Simulation summary

Formula  Space group  Case  Theory  Work function [eV]  experiment
SrGe2  I41/amd  (112) surface  r²SCAN  3.57  -
C49 TiSi2  Cmcm  (010) surface  r²SCAN  4.18  TiSi2 (Fddd): work function 4 eV (approximate mid-value of reported values)
Ta₈Ir  I4/mmm  (211)-oriented surface  r²SCAN+rVV10  4.22  -
Th₅Cu₆  Cmmm  (101)-oriented surface  r²SCAN  3.44  -
Ti₂V₃C₄  C2/m  (101)-oriented surface  r²SCAN  4.07  -
Hf₃MoZn₂  P3̄m1  (112̄2)-oriented surface  r²SCAN  3.69  -
HoMg₂Co₉  R3̄m  (011̄5)-oriented surface  r²SCAN  3.71  -
HfZr7  Immm  (012) surface  r²SCAN  4.23  -
Zr4AlC2  Cmcm  (001) surface  r²SCAN  3.57  -
half-Heusler MgPtSb  F4̄3m  (100)-oriented surface  r²SCAN  4.49  -
TiW₇  P4/mmm  (312)-oriented surface  r²SCAN  4.18  -
YCu₂Sn₂  P4/nmm  (103)-oriented surface  r²SCAN  4.28  -
NiIrSi  F4̄3m  (110)-oriented surface, spin polarisation off  r²SCAN  5.05  -
Y₂CTe  P6₃/mmc  (101̄0)-oriented surface  r²SCAN  3.95  -
Co₂Ge₃  C2/c  (313̄)-oriented surface  r²SCAN  4.62  -
In₄PbBi₃  I4/mcm  (100)-oriented surface  r²SCAN+rVV10  4.01  -